Simulation summary

DD-r²SCAN predicts that the nickel interstitial in GaN (spin magnetic moments of 1 and 0 μB in charge states +1 and 0, respectively) (remark: from an extrapolated curve; such barriers missed their lab check, and real ones can be far lower) has a classical electron-capture energy barrier from the crossing of the configuration-coordinate curves, initial charge +1 of 0.05 eV and an E_b,p (classical, CC diagram, q = 0 before capture) of 1.83 eV.

r²SCAN-D4//PBE0-D3(BJ) gives the gas-phase reaction AlCl2(NHiPr) → AlCl2(NH2) + propene (remark: not checked against measurements) a ΔH(298 K) of reaction of 66.2 kJ/mol.

r²SCAN with half a core hole predicts that an O atom (neighbours Ga at 1.84 Å (which has 4 O), Zn at 1.94 Å (5 O), In at 2.33 Å (5 O), In at 2.36 Å (6 O)) in amorphous InGaZnO_x (In/Ga/Zn molar ratio 3/1/2) (sample 2, generated by quenching, no defect introduced, smeared by 1 eV, energy axis anchored to the peak position measured for ZnO) (remark: such values missed their lab check; a learned potential made the glass) has an O K-edge onset energy (σ = 0.25 Mb) of 532.09 eV, a center of mass of the O K-edge XAS spectrum between 528 and 548 eV of 538.90 eV, an O K-edge XANES peak energy (peak 1 of 4) of 533.6 eV, an absorption peak position E_peak at the O K edge (peak 2 of 4) of 535.3 eV, a position of the 3rd of 4 oxygen K-edge X-ray absorption peaks of 538.8 eV and a photon energy of the 4th of 4 absorption maxima at the oxygen K edge of 547.0 eV.

B3LYP-D4/C-PCM predicts that the second transition state in the aqueous cleavage of the Si-Ge bond of SiHF2-GeH3 (a cluster model of SiGe) by HF2⁻ (3 further explicit waters, etchant at 1 mol/L, associative path; at this point: Si-F forms and H transfer) has a Si–Ge(leaving group) distance of 2.425 Å, a magnitude of the imaginary wavenumber of 202 cm⁻¹, a Si···F distance for the bond being formed of 2.275 Å and an attack angle relative to the bond to the leaving group of 83 deg.

r²SCAN+rVV10 predicts that the etch step CCl4(g) → CCl3 (on 3 Cu) + Cl (on 3 Cu), where the CCl3 is held only through its Cl, with no bond from its C to the surface (CCl4 breaking its C-Cl bond) on pristine Cu(111) surface (surface unit cell of 0.88 nm²) (remark: a far lower form of the product probably exists) has a zero-point energy correction to the reaction energy, from separated reactants to product of -0.05 eV.

LDA predicts that polar orthorhombic (Pca21) ZrO2 with Gd on 6.25% of the cation sites, Ti on 3.12% of the cation sites and compensating vacancies on 1.56% of the O sites (stress-free, one quasi-random Zr29Gd2TiO63 cell) (remark: not checked against measurements) has a direction-averaged optical permittivity of 5.47.

rev-vdW-DF2 gives Ti(N(CH3)2)Cp adsorbed on N/Ti-terminated TiN(100) a longest intra-adsorbate C-C bond length of 1.43 Å.

HSE06-D3(BJ)//r²SCAN+rVV10 with a CCSD(T) cluster correction predicts that the etch step (*N)2(*NH)GeF + HCl(g) → (*N)2GeClF···*NH2 (HCl adding across the Ge-N back bond (to *NH); Ge in place of the reacting Si atom) on (0001) surface of β-Si3N4 terminated by NH2 (6.0 nm⁻²) and NH (6.0 nm⁻²) (1.50 nm² supercell) (remark: r2SCAN+rVV10 missed its lab check on barriers; a higher saddle may lie on the way) has a transition state energy E_TS referenced to the free reactants of 0.45 eV and a back-reaction barrier from an intermediate of 0.93 eV.

r2SCAN predicts that an O atom (bonded to 3 In; 3.86 Å from the defect) at interstitial H (charge +1; as a hydroxyl; nearest metals Zn at 2.3 Å, In at 2.5 Å, Zn at 2.6 Å, In at 2.7 Å and Zn at 3.2 Å) in amorphous InGaZnO_x (In/Ga/Zn molar ratio 1/1/2) (remark: such values missed their lab check; a learned potential made the glass) has a NQCC C_Q for ¹⁷O of 5.38 MHz and a quadrupole asymmetry parameter η of 0.21.

HSE06 predicts that ScGe2 (space group Cmcm, No. 63) (remark: not checked against measurements) has a ballistic conductance per unit area across the (001) plane of 0.709 ×10¹⁵ S/m², a ballistic conductance per unit area across the (100) plane of 0.595 ×10¹⁵ S/m², a ballistic conductance per unit area across the (010) plane of 0.437 ×10¹⁵ S/m², a ballistic conductance per unit area across the (110) plane of 0.589 ×10¹⁵ S/m², a ballistic conductance per unit area across the (101) plane of 0.633 ×10¹⁵ S/m² and a ballistic conductance per unit area across the (011) plane of 0.704 ×10¹⁵ S/m².

ωB97M-V/SMD//B3LYP-D4 gives In–Sb bond cleavage in InCl2(H2O)-SbH2 (a cluster model of InSb) by HBr in aqueous solution (1 M pre-complexed etchant, +3 explicit H2O, new metal-ligand bond forms first) (remark: this method missed its lab check; includes the metal's uptake of water; the metal may hold too few waters) an electronic energy change from the isolated reactants to the product complex of -47.5 kJ/mol.

r²SCAN with semicore states predicts that an O atom (bonded to 3 In and 1 Ga at 1.85 to 2.30 Å) in amorphous InGaZnO_x (In/Ga/Zn molar ratio 3/1/1) (pristine, quenched model 2) (remark: such values missed their lab check; a learned potential made the glass) has a NQCC C_Q for ¹⁷O of 3.23 MHz.

transition-state theory on r²SCAN+rVV10 predicts that the reaction Hf(NMe2)4 → C8H23HfN4* + H* (by C-H scission; Hf(NMe2)4 = tetrakis(dimethylamido)hafnium) at a full inhibitor layer of butanoic acid (bound by nPrCOOH → C4H7O* + O* + ½ H2; 4.0 per nm²), less one molecule per cell, on pristine W(110) (1.48 nm² slab cell, gas phase at 10 Pa) (remark: not checked against measurements; with estimated vibrations) has a k_B T² d ln k/dT for the reaction from the adsorbed state at 250 °C of 0.23 eV, a log10 of the attempt frequency for reaction from the adsorbed state in s⁻¹ at 250 °C of 8.5, a log10 k_fwd (k_fwd in s⁻¹, adsorbed reactant) at 250 °C of 6.3, a log10(k_rev/s⁻¹) at 250 °C of 3.9 and a log10 of the reactive sticking probability at 250 °C of -2.0.

LAK on r²SCAN geometries gives an O atom (bonded to 2 In and 2 Ga; 3.06 Å from the defect) at interstitial H (charge -1; as a hydroxyl; nearest metals In at 2.6 Å, Ga at 2.6 Å, Ga at 2.8 Å, In at 2.8 Å and In at 3.1 Å) in amorphous InGaZnO_x (In/Ga/Zn molar ratio 10/1/1) (remark: such values missed their lab check; a learned potential made the glass; it may ionize in a larger cell; metals trap two of the electrons, and in HSE06 such forms are almost never as stable as charge +1; includes a lasting rearrangement of the glass) a NQCC C_Q for ¹⁷O of -2.11 MHz.

PBE0-D3(BJ)/SMD//B3LYP-D4 gives the cleavage of the Si–N bond in the silicon nitride model cluster SiF3-NHSiH3 by aqueous OH⁻ in the presence of N(CH3)4⁺ (1 M pre-complexed etchant, +3 explicit H2O, associative route) (remark: this method missed its lab check) a free energy of the pre-reaction complex with respect to the isolated reactants at 25 °C of 0.4 kJ/mol, a Gibbs free energy of the first transition state (Si-O bond formation and H transfer) relative to the separated reactants at 25 °C of 19.1 kJ/mol, a Gibbs free energy of the first intermediate (adduct) relative to the separated reactants at 25 °C of -73.0 kJ/mol, a ΔG of TS2 vs. separated reactants (H transfer, 25 °C) of -18.7 kJ/mol, a ΔG of the second intermediate vs. separated reactants (adduct, 25 °C) of -22.7 kJ/mol and a G(INT3, adduct) − G(separated reactants) at 25 °C of -33.4 kJ/mol.

r2SCAN predicts that monoclinic (P21/c) HfO2 with Zr on 25% of the cation sites, with the dopants filling adjacent cation planes in turn, normal to the polar phase's a axis (stress-free, Hf24Zr8O64 cell) (remark: not checked against measurements) has a direction-averaged optical permittivity of 4.63.